First-principles data

With PBEsol, we obtain for the Ag4SnSb(110) surface [P4/mmm, no. 123] (t_film = 10.5 Å) a γ_surf of 0.47 J/m^2.
Calculations on the (100) surface of CoNi3Cu2 [Pmn21] (6.2 Å film) with r2SCAN yield a γ_surf of 2.21 J/m^2.
Calculations on the Y2FeNiGe4(010) surface [Amm2, no. 38] (t_film = 6.1 Å) with HSE06 (remark: doubtful: it includes the strain energy of another functional's geometry) yield a γ_surf of 0.84 J/m^2.
With PBEsol, we obtain for the YMn4Si2(100) surface [Cmmm, no. 65] (t_film = 9.6 Å) a γ_surf of 2.72 J/m^2.
Calculations on the W2GeSi3(010) surface [Immm, no. 71] (t_film = 11.9 Å) with PBEsol yield a γ_surf of 2.46 J/m^2.
With r²SCAN-L, we obtain for the (100) surface of BaIrNiAs2 [I-4m2] (10.0 Å film) (remark: doubtful: it includes the strain energy of another functional's geometry) a γ_surf of 0.69 J/m^2.
Calculations on the (11-20) surface of BaLaPd2Sb2 [P-3m1] (4.6 Å film) with HSE06 (remark: doubtful: it includes the strain energy of another functional's geometry) yield a γ_surf of 0.90 J/m^2.
Calculations on the Ga2Al2NP3(010) surface [Cm, no. 8] (t_film = 9.1 Å) with PET-OMAD-S+D3(BJ) (machine-learned potential) yield a γ_surf of 1.12 J/m^2.